Computed values

With DFT (r2SCAN), we obtain for Ba6Au3In [P21/m] a mean Bader basin volume (Ba) of 36.7 Å³, a mean Bader basin volume (Au) of 50.1 Å³ and a mean Bader basin volume (In) of 62.4 Å³.
With r²SCAN+U, we obtain for Cl2F4K2Mo [C2/m] a mean Bader basin volume (K) of 20.7 Å³, a mean Bader basin volume (Mo) of 11.0 Å³, a mean Bader basin volume (Cl) of 34.8 Å³ and a mean Bader basin volume (F) of 16.6 Å³.